LDA predicts that ordered Na0.5Li0.5AsSe2 [Cm, #8] has a CBM effective mass of 0.10 m_0.
GFN1-xTB (tight binding) gives HfGeSi4N8 [Pm, #6] (remark: doubtful) a CBM effective mass of 3.15 m_0.
PBEsol gives ordered In0.5Sc0.5N [P3m1, #156] a CBM effective mass of 0.20 m_0.
PBEsol gives a 2D form of ZrSSe (+3% biaxial strain in its plane) a CBM effective mass of 0.51 m_0.
LDA+U gives rhombohedral bismuth ferrite [R3c, #161] (at 10 GPa) a CBM effective mass of 1.33 m_0.
PBE predicts that SiGe2N4 [P21/m, #11] (+1.5% shear strain between [001] and [010]) has a CBM effective mass of 0.33 m_0.
PBE gives PbZnSe2 [P3m1, #156] (at 1 GPa) a CBM effective mass of 0.36 m_0.
vdW-DF-C09 gives ZrSi3O8 [R3m, #160] a CBM effective mass of 0.73 m_0.
r2SCAN predicts that NbAsO5 [P4/nmm] (remark: doubtful) has a CBM effective mass of 0.46 m_0.
LAK gives calcium metaplumbate (CaPbO3) [I4/mcm, #140] a CBM effective mass of 0.18 m_0.
PBEsol predicts that PbGeSSe [Pmn21, #31] (+4.5% shear strain between [001] and [100]) has a CBM effective mass of 0.33 m_0.
SCAN gives a 2D form of boron nitride (BN) a CBM effective mass of 0.93 m_0.
PBEsol+D3(BJ) gives a 2D form of tin disulfide (SnS2) (+3% biaxial strain in its plane) a CBM effective mass of 0.37 m_0.
rev-vdW-DF2 gives ordered MoSe1.5Te0.5 [Imm2, #44] (+3% biaxial strain in the (010) plane, other dimensions held) a CBM effective mass of 0.68 m_0.
SCAN predicts that ZrSiO4 [Cmmm] (at 6 GPa) has a CBM effective mass of 0.61 m_0.
PBE predicts that YAlN2 [P3m1, #156] (-1.6% biaxial strain in the (0001) plane) has a CBM effective mass of 0.34 m_0.